{"compound": "MgZrNi₂", "space_group": "Fm3̄m", "method": "vdW-DF2", "volume [Å³/atom]": 15.8}
{"compound": "HgZn₂S₂Te", "space_group": "P3m1", "method": "HISS", "theoretical smallest direct gap [eV]": 1.078}
{"compound": "WSi₃C₄", "space_group": "Amm2", "method": "PBEsol", "bulk modulus [GPa]": 216}
{"compound": "MgPb₂SnS₄", "space_group": "P2/m", "method": "TM", "volume [Å³/atom]": 23.4}
{"compound": "Zn₄InGaO₇", "space_group": "P6₃/mmc", "system": "-3.6% biaxial strain in the (11-20) plane", "method": "PBEsol", "remark": "doubtful", "mean electronic relative permittivity": 4.723, "long-wavelength refractive index (mean over directions)": 2.173}
{"compound": "NaAlHf₂O₆", "space_group": "R3", "method": "HISS+SOC", "volume [Å³/atom]": 11.4}
{"compound": "NaMg₄PAs₂", "space_group": "P4/mmm", "method": "r2SCAN", "energy of formation [eV/atom]": -0.70}
{"compound": "Cd₃MgO₄", "space_group": "Pmmm", "method": "MACE-MPA-0 (machine-learned potential)", "volume [Å³/atom]": 12.7}